DFT results

| Compound | System | Method | Remark | Result |
|---|---|---|---|---|
| Ga-Zn-O in the amorphous phase (Ga:Zn at. ratio 1:1) | non-defective cell, melt-quench realization 7 | HSE06 ΔSCF on r²SCAN geometries | such values missed their lab check; a learned potential made the glass | change in mean [BE(O 1s) − BE(Ga 2p)] vs. crystalline β-Ga2O3 -0.14 eV; Δ(ΔBE) vs. crystalline ZnO (mean O 1s BE minus mean Zn 2p BE) -0.27 eV |
| amorphous In-Ga-Zn-O (In:Ga:Zn = 10:1:1) | pristine structure | LAK ΔSCF on r²SCAN geometries | such values missed their lab check; a learned potential made the glass | shift of the mean binding-energy separation EB(O 1s) − EB(Ga 2p) from its crystalline β-Ga2O3 value, mean of 7 quenched samples -0.45 eV; ΔΔE_B(O 1s − Ga 2p), site mean, relative to crystalline β-Ga2O3, minimum of 7 quenched samples -0.56 eV; change in the mean O 1s − Ga 2p binding-energy difference relative to crystalline β-Ga2O3, highest of 7 quenched samples -0.33 eV; 1σ of Δ⟨EB(O 1s) − EB(Ga 2p)⟩ over 7 quenched samples 0.09 eV; ΔΔE_B(O 1s − In 3d), atom-averaged, relative to crystalline In2O3, mean over 7 quenched samples -0.09 eV; lowest shift among 7 quenched samples in the mean O 1s minus In 3d binding-energy difference, referenced to crystalline In2O3 -0.15 eV |